Calculated properties

r²SCAN gives Ba₂ZnAl (space group Imm2) ((100) biaxial strain, ε = -2.25%) (remark: doubtful: the k-mesh, or the interpolation on it, may be too coarse) a shortest distance from Zn to its first shell of neighbours of 2.555 Å, a longest distance from Zn to its first shell of neighbours of 2.555 Å and a strain normal to the (100) plane of 1.518 %.